Simulation summary

| crystal | system | method | remark | result |
|---|---|---|---|---|
| dimerized Si(100) (2×1) with a single F chemisorbed on every dimer atom | one impact of a neutral 75 eV Ar atom, 0° incidence, targeted 0.1 Å from the highest atom, which is F, passing 0.11 Å from F 1.5 Å over the top and 0.60 Å from Si level with the top, 0 K slab, z positive into the surface from the host's highest atom | r2SCAN molecular dynamics | one trajectory, not a mean | potential energy change at 451.6 fs 32.19 eV; potential energy change at 577.6 fs 28.10 eV |
| fluorinated monoclinic HfO2(001), with 7.6 bridging F per nm², then modified (added HF: 0.9 per nm²) | recoil ejection of F from the surface, kick along the outward normal to the F atom, which has 1 F-Hf bond to the surface and is outermost, 1.06 nm² cell at 0 K, one trajectory after a recoil of 8.155 eV | r2SCAN molecular dynamics | the fragment may still share charge with the slab where its flight was stopped | potential energy change at 6.09 fs 1.31 eV; potential energy change at 12.93 fs 2.89 eV; potential energy change at 19.37 fs 3.87 eV; potential energy change at 28.06 fs 4.73 eV; potential energy change at 37.06 fs 5.28 eV; potential energy change at 47.56 fs 5.58 eV |
| rearranged form of bare β-Si3N4(0001) | one impact of a neutral 50 eV Ar atom, incident at 75° from the normal, on a line that passes 1.55 Å from N 0.5 Å below the top and 1.64 Å from Si 0.9 Å below the top, slab at 0 K, depths below the host's highest atom, negative above it | r2SCAN molecular dynamics | one trajectory, not a mean | potential energy change at 168.1 fs 3.49 eV |